Calculated properties

LuRbF4 (No. 174) | DFT-r2SCAN | atomic volume 14.3 Å³/atom
CaNaAs (No. 216) | r2SCAN with spin-orbit coupling | r2SCAN spin splitting at the valence band maximum 0.000 meV | r2SCAN Rashba coefficient α_R at the valence band maximum 0.00 eV Å | CB-edge spin splitting Δ_c from r2SCAN 0.000 meV | CBM Rashba splitting parameter calculated with r²SCAN 0.00 eV Å | valley splitting energy at the top of the valence band with the r2SCAN meta-GGA 0.000 meV
Sc2MnCo4Al (P4/mmm) | DFT-r2SCAN | maximum on-site magnetic moment 3.47 Bohr magnetons | net magnetization 0.00 T | spin polarization ratio at the Fermi energy (absolute value) 0.0 % | min(E_non-FM) − E_FM -46 meV per magnetic atom
MgTm2O4 (No. 227) | DFT-HSE06 (remark: 4f levels left out) | computed minimum direct band gap 5.77 eV
Mo2V4Ge3C3 (No. 187) | DFT-r2SCAN | bulk modulus 215 GPa
RuTaP (No. 62) | DFT-r2SCAN | atomic volume 13.9 Å³/atom
LaSF (P4/nmm) | DFT-r2SCAN | E_f -3.46 eV per atom
RbCsO (No. 12) | r2SCAN+rVV10 | atomic volume 29.8 Å³/atom
HgTl2O2 (No. 14) | r2SCAN+rVV10 | total magnetic moment per atom 0.00 μB/atom
LuRbBr4 (No. 36) | DFT-PBE | E_f -1.81 eV per atom
CrB2O4 (No. 82) | r2SCAN+U | E_f -2.36 eV per atom
NaCaP (F-43m), start: r²SCAN | GW (G0W0 from r2SCAN) | computed electronic band gap 3.10 eV
ScBiCsF7 (No. 63) | DFT-HSE06 | E_f -3.24 eV per atom
Co2Ba2O5 (No. 31) | r2SCAN+U | maximum on-site magnetic moment 2.65 Bohr magnetons | net magnetization 0.00 T | min(E_non-FM) − E_FM -169 meV per magnetic atom
RePtMnO7 (No. 12) | DFT-r2SCAN | E_f -1.41 eV per atom
BaTiF6 (R-3m) | DFT-r2SCAN | total magnetic moment per atom 0.00 μB/atom
GaCuRuMg (No. 216) | DFT-r2SCAN | atomic volume 13.8 Å³/atom
AuPS4 (No. 15) | r2SCAN+rVV10 | total magnetic moment per atom 0.00 μB/atom
Ga4VO8 (C2/m) | r2SCAN+U (remark: the magnetic order is undecided) | maximum on-site magnetic moment 0.82 Bohr magnetons | net magnetization 0.08 T | min(E_non-FM) − E_FM 0.0 meV per magnetic atom
SnNiTh (No. 62) | DFT-r2SCAN | E_f -0.59 eV per atom
CoVTa (No. 63) | DFT-r2SCAN | total magnetic moment per atom 0.00 μB/atom
CoY4LaI8 (No. 83) | r2SCAN+U+rVV10 | E_f -1.23 eV per atom
LiBe2CrO4 (P3m1) | r2SCAN+U | total magnetic moment per atom 0.00 μB/atom
Cu2YSi2 (No. 139) | DFT-PBE | bulk modulus 117 GPa